Calculated properties

When the etch step *AlCl + HF(g) → *AlCl-F + H (on 1 O) (HF splitting its H-F bond) on chlorinated α-Al$_2$O$_3$(0001) (terminal Cl: 5.1 nm⁻², bridging OH: 5.1 nm⁻²) (1.37 nm² cell) is calculated with r²SCAN+rVV10, the highest occupied level of the slab (before the step, relative to vacuum) is -8.77 eV, the lowest unoccupied level of the slab (before the step, relative to vacuum) is -2.81 eV and the change in the cell's outward dipole (with the products adsorbed, from the surface before the step) is -0.06 e Å. We ran transition-state theory with Eckart tunneling on r²SCAN-D4//ωB97X-D3(BJ) on the formation of [RhH(acac)F] from [Rh(acac)] and HF by gas-phase oxidative addition (acac: acetylacetonate) (remark: the same calculation in ωB97M-V missed its lab check on rates; a ground state's spin is unsure; needs a change of spin, so may be far slower; another path, which needs no crossing of spins, may set the rate; may be far slower at low pressure) and found that its log10 of the rate constant in cm³ molecule⁻¹ s⁻¹ (100 °C, singlet path, high-pressure limit) is -9.3, its log10 of the rate constant in cm³ molecule⁻¹ s⁻¹ (200 °C, singlet path, high-pressure limit) is -9.2, its log10 of the rate constant in cm³ molecule⁻¹ s⁻¹ (300 °C, singlet path, high-pressure limit) is -9.3 and its log10 of the rate constant in cm³ molecule⁻¹ s⁻¹ (400 °C, singlet path, high-pressure limit) is -9.5.